DFT results

detailed balance with unit sticking on r2SCAN+rVV10//rev-vdW-DF2 predicts that CH₄ on Mo(111) (remark: the same calculation in rev-vdW-DF2 missed its lab check on binding energies) has a log₁₀ of the desorption rate coefficient in s⁻¹ at 200 °C of 10.4, a log₁₀ of the desorption rate coefficient in s⁻¹ at 300 °C of 10.7 and a log₁₀ of the desorption rate coefficient in s⁻¹ at 400 °C of 10.9.

detailed balance with unit sticking on rev-vdW-DF2 predicts that SiF2 adsorbed on Si-terminated tetragonal MoSi2(112) (remark: this method missed its lab check on binding energies) has a log₁₀ of the desorption rate coefficient in s⁻¹ at 200 °C of -1.0, a log₁₀ of the desorption rate coefficient in s⁻¹ at 300 °C of 2.1 and a log₁₀ of the desorption rate coefficient in s⁻¹ at 400 °C of 4.2.

detailed balance with unit sticking on optB88-vdW//rev-vdW-DF2 gives C₂H₆ on the Si-terminated PtSi(011) surface (axes b < a < c) (remark: the same calculation in rev-vdW-DF2 missed its lab check on binding energies) a log₁₀ of the desorption rate coefficient in s⁻¹ at 200 °C of 11.0, a log₁₀ of the desorption rate coefficient in s⁻¹ at 300 °C of 11.3 and a log₁₀ of the desorption rate coefficient in s⁻¹ at 400 °C of 11.6.

detailed balance with unit sticking on optB88-vdW//rev-vdW-DF2 gives adsorbed BH₂OC(CH₃)(CHC(CH₃)(O)) on Ru(0001) (remark: the same calculation in rev-vdW-DF2 missed its lab check on binding energies) a log₁₀ of the desorption rate coefficient in s⁻¹ at 200 °C of -7.9, a log₁₀ of the desorption rate coefficient in s⁻¹ at 300 °C of -3.1 and a log₁₀ of the desorption rate coefficient in s⁻¹ at 400 °C of 0.2.

detailed balance with unit sticking on RPBE//rev-vdW-DF2 predicts that CH₃NC(CH₃)NCH₂ on Co(0001) (remark: the same calculation in rev-vdW-DF2 missed its lab check on binding energies) has a log₁₀ of the desorption rate coefficient in s⁻¹ at 200 °C of 9.9, a log₁₀ of the desorption rate coefficient in s⁻¹ at 300 °C of 11.4 and a log₁₀ of the desorption rate coefficient in s⁻¹ at 400 °C of 12.4.

detailed balance with unit sticking on rev-vdW-DF2 gives SiCl2 adsorbed on W(110) (remark: this method missed its lab check on binding energies; some starts fell apart, so it may be short-lived) a log₁₀ of the desorption rate coefficient in s⁻¹ at 200 °C of -14.9, a log₁₀ of the desorption rate coefficient in s⁻¹ at 300 °C of -9.4 and a log₁₀ of the desorption rate coefficient in s⁻¹ at 400 °C of -5.5.

detailed balance with unit sticking on r2SCAN+rVV10//rev-vdW-DF2 gives Ru(chd)(CO)3 adsorbed on Ru/Si-terminated CsCl-type RuSi(110) (chd: 1,3-cyclohexadiene) (remark: the same calculation in rev-vdW-DF2 missed its lab check on binding energies) a log₁₀ of the desorption rate coefficient in s⁻¹ at 200 °C of 9.8, a log₁₀ of the desorption rate coefficient in s⁻¹ at 300 °C of 11.2 and a log₁₀ of the desorption rate coefficient in s⁻¹ at 400 °C of 12.0.

detailed balance with unit sticking on r2SCAN+rVV10//rev-vdW-DF2 predicts that RhF3 adsorbed on Al/Rh-terminated RhAl(110) (remark: the same calculation in rev-vdW-DF2 missed its lab check on binding energies; some starts fell apart, so it may be short-lived) has a log₁₀ of the desorption rate coefficient in s⁻¹ at 200 °C of -35.6, a log₁₀ of the desorption rate coefficient in s⁻¹ at 300 °C of -26.2 and a log₁₀ of the desorption rate coefficient in s⁻¹ at 400 °C of -19.7.

detailed balance with unit sticking on optB88-vdW//rev-vdW-DF2 predicts that Ni(CH2CHCH2)Cp adsorbed on Ni/Si-terminated NiSi(111) (remark: the same calculation in rev-vdW-DF2 missed its lab check on binding energies) has a log₁₀ of the desorption rate coefficient in s⁻¹ at 200 °C of -2.5, a log₁₀ of the desorption rate coefficient in s⁻¹ at 300 °C of 1.1 and a log₁₀ of the desorption rate coefficient in s⁻¹ at 400 °C of 3.6.

detailed balance with unit sticking on RPBE//rev-vdW-DF2 predicts that AlHF₂/IrAl(110) with mixed Al/Ir termination (remark: the same calculation in rev-vdW-DF2 missed its lab check on binding energies; a bond is so stretched that an adsorbate may be little more than its pieces) has a log₁₀ of the desorption rate coefficient in s⁻¹ at 200 °C of -8.5, a log₁₀ of the desorption rate coefficient in s⁻¹ at 300 °C of -4.1 and a log₁₀ of the desorption rate coefficient in s⁻¹ at 400 °C of -1.0.

detailed balance with unit sticking on r2SCAN+rVV10//rev-vdW-DF2 predicts that TaI₄ on the Si-terminated (101̄2) surface of TaSi₂ (remark: the same calculation in rev-vdW-DF2 missed its lab check on binding energies) has a log₁₀ of the desorption rate coefficient in s⁻¹ at 200 °C of -21.7, a log₁₀ of the desorption rate coefficient in s⁻¹ at 300 °C of -14.8 and a log₁₀ of the desorption rate coefficient in s⁻¹ at 400 °C of -10.0.

detailed balance with unit sticking on RPBE//rev-vdW-DF2 gives AlCpI2 adsorbed on Al-terminated γ-TiAl(110) (remark: the same calculation in rev-vdW-DF2 missed its lab check on binding energies; some starts fell apart, so it may be short-lived) a log₁₀ of the desorption rate coefficient in s⁻¹ at 200 °C of 11.9, a log₁₀ of the desorption rate coefficient in s⁻¹ at 300 °C of 12.8 and a log₁₀ of the desorption rate coefficient in s⁻¹ at 400 °C of 13.5.